{"formula": "rhombohedral CrRuCl₃Br₃", "sg": "R3, rhombohedral", "xc": "r²SCAN+rVV10", "remark": "doubtful: it includes the strain energy of another functional's geometry", "formation energy from the elements [eV per atom]": -1.1}
{"formula": "AlBP2", "sg": "P3m1", "xc": "GGA-PBE", "formation energy from the elements [eV per atom]": -0.2}